According to rev-vdW-DF2, the band of the torsion of OH bonded to Si (mixed with the bend of OH bonded to Hf; one mode per cell) at the reacting site after the step Hf-O-H* + Ti(OMe)4 → Hf-O-Ti(OMe)3* + MeOH (earlier: HfCl4 binds at O-H and loses Cl as HCl, then H2O replaces the grafted group's Cl with OH, releasing HCl (three times)) on hydroxylated α-cristobalite SiO2(101) (single silanols, 4.9 OH/nm²) (1.6 nm² cell) (remark: not checked against measurements; the product may have lower forms) has an out-of-plane IR intensity per cell of 2.1 km/mol.